Simulation summary

tetragonal MgPd2Cu (space group P4/mmm), neutral point defect B(i), 32-atom cell by GGA-PBEsol → N(E) within ~0.4 eV of EF 0.261 states/eV per atom
orthorhombic Ba3LaSr4Zn2 (space group Amm2) by GGA-PBEsol → N(E) within ~0.4 eV of EF 1.244 states/eV per atom, mixing energy relative to Ba2Sr2Zn and La2Sr2Zn in the I4/mmm structure 18.76 meV/atom
tetragonal IrAgCu6 (space group P4/mmm), neutral point defect V(Cu) (next to 2 Ag, 8 Cu and 2 Ir), 32-atom cell by TM → N(E) within ~0.4 eV of EF 0.626 states/eV per atom
MgZr3Co2 (space group P4/mmm), (110) surface, 6.5 Å film by GGA-PBEsol → total magnetic moment per atom 0.00 μB/atom